{"formula": "Mg3P2", "sg": "Ia-3", "xc": "DFT (r2SCAN)", "heat capacity per unit mass at 300 K [J g⁻¹ K⁻¹]": 0.825}